MoCuPt (I4mm) | DFT-r2SCAN (remark: doubtful) | intraband plasma energy for polarisation parallel to the c axis: 4.123 eV
HfPd (P4/nmm) | MS-B86bl | electronic DOS in a window of about ±0.2 eV centered on the Fermi energy: 0.863 states/eV per atom
Mg₅CdO₆ (P6̄m2), lattice fixed to that of Mg₅ZnO₆ | DFT-HSE06 | calculated band gap: 3.39 eV
HfPtS2Se2 (P3m1) | HSE06+D3(BJ) | calculated band gap: 1.07 eV
NaCuSe (Cmcm) | r²SCAN+D3(BJ)-ATM | frequency of the lowest Γ-point optical mode (negative values denote imaginary frequencies): 48.03 cm⁻¹ | average electronic part of the relative permittivity: 5.778 | zero-frequency electronic refractive index (directional average): 2.404
W₂OF₈ (C2/m) | DFT-HSE06 | calculated direct band gap: 1.166 eV
Cu₃VSSe₃ (R3m) | DFT-r2SCAN | calculated band gap: 1.00 eV
Li5H4F (C2/m) | DFT-PBEsol | cell volume per atom: 8.0 Å³/atom
8H-zinc sulphide, (101̄0) biaxial strain, ε = -1.2% | Stillinger-Weber (force field) | frequency of the lowest Γ-point optical mode (negative values denote imaginary frequencies): 32.48 cm⁻¹
Sr₄H₃F₅ (P4̄3m) | DFT-PBEsol | hole effective mass m_h* harmonically averaged over directions: 4.982 m0 | Voigt–Reuss–Hill shear modulus: 32.00 GPa | E_Hill: 81.30 GPa | highest Γ-point phonon frequency of the simulation cell: 903.1 cm⁻¹ | energy relative to the composition-weighted average of SrF₂ and SrH₂ in their Fm3̄m forms: 2.150 meV/atom | Poisson's ratio (Voigt–Reuss–Hill average): 0.270
AgSiSb (R3m) | r²SCAN+D4 | cell volume per atom: 28.1 Å³/atom
RhAlCu₆ (P4/mmm) | MS2 (remark: doubtful) | electronic DOS in a window of about ±0.2 eV centered on the Fermi energy: 0.275 states/eV per atom
Ba₂Ni₃ (P3̄m1) | WC (remark: doubtful: it includes the strain energy of another functional's geometry) | ΔH_f: -0.04 eV/atom
Ta₃MoN₄ (P6̄m2) | DFT-HSE06 | cell volume per atom: 10.5 Å³/atom
In4NAs2Bi (R3m) | MS-PBEl | electronic DOS in a window of about ±0.2 eV centered on the Fermi energy: 0.158 states/eV per atom
GaAlN₂ (R3̄m), uniaxial [0001] strain of +0.75% | SCAN+rVV10 | calculated direct band gap: 3.072 eV
Lu2AlGaN4 (C2/m) | DFT-PBEsol | B_0: 206 GPa
Sc₂GeS₄ (R3̄m) | DFT (LDA) (remark: without LO-TO splitting) | maximum zone-center phonon frequency (no LO-TO splitting): 380 cm⁻¹
CaGeP₂O₈ (C2/m), lattice fixed to that of CaSnP₂O₈ | HSE06+BSE | binding energy E_bind of the lowest momentum-direct exciton: 1.198 eV | real part of the complex refractive index at 589 nm with excitonic effects: 1.731
Ge₈SnSi (Cm) | PET-OMAD-S (machine-learned potential) | cell volume per atom: 23.5 Å³/atom
In₄P₂BiSb (P4̄m2) | DFT-PBEsol (remark: without LO-TO splitting) | maximum zone-center phonon frequency (no LO-TO splitting): 286 cm⁻¹
MnFe₃Au₂C₂ (Pm) | PBEsol+DMFT | maximum long-time d-shell magnetic moment in the paramagnetic phase: 2.467 μB | highest instantaneous on-site magnetic moment of the d electrons: 2.920 μB
YTlSSe (P6̄m2) | B1WC | calculated band gap: 2.02 eV
ε-bismuth(III) oxide (Pccn), (100) biaxial strain, ε = +3% | DFT-PBEsol | frequency of the lowest Γ-point optical mode (negative values denote imaginary frequencies): 29.43 cm⁻¹ | average electronic part of the relative permittivity: 5.821 | zero-frequency electronic refractive index (directional average): 2.413 [expt.: unstrained Bi2O3 (monoclinic, P21/c): refractive index = 2.45 (at 589 nm, only one index listed)]
Ca₄ZnSe₅ (R3̄m) | OFR2 | m_e*: 0.61 m0
Ni₂Cu₃ (C2/m) | DFT-PBEsol | frequency of the lowest Γ-point optical mode (negative values denote imaginary frequencies): 180.1 cm⁻¹ | λ: 0.065 | electronic mean free path ℓ at room temperature: 32.00 nm
ZnSb₂Te (R3m) | r²SCAN+D3(BJ) | unit-cell edge length a: 4.238 angstrom | lattice constant c: 23.95 angstrom | volumetric mass density: 5.837 g cm⁻³ | average nearest-neighbor distance: 2.697 angstrom
KNaHgTe2 (I-4m2) | DFT-HSE06 | ΔH_f: -0.78 eV/atom
LuScIn (P4/nmm) | DFT-r2SCAN | cell volume per atom: 25.8 Å³/atom
La4O4TeS (Cmmm), +1.6% biaxial strain in the (100) plane | r²SCAN+D4 | frequency of the lowest Γ-point optical mode (negative values denote imaginary frequencies): 47.74 cm⁻¹ | average electronic part of the relative permittivity: 5.628 | zero-frequency electronic refractive index (directional average): 2.372
NbAu₅ (Cmmm), uniaxial [001] strain of -2.4% | MACE-MPA-0 (machine-learned potential) (remark: doubtful: it relaxed to a cell whose proportions differ from the given one's by over 8%) | E_strain: 1.834 meV/atom | σ_uniaxial (tensile > 0): -1.295 GPa
AgGa₂AsTe₂ (I4̄m2) | PET-MAD-S 1.6 (machine-learned potential) | c44: 25.70 GPa | Poisson's ratio (Voigt–Reuss–Hill average): 0.309 | polycrystalline longitudinal sound velocity: 3.728 km/s | v_t (polycrystal): 1.959 km/s | elastic Debye temperature θ_D: 214.9 K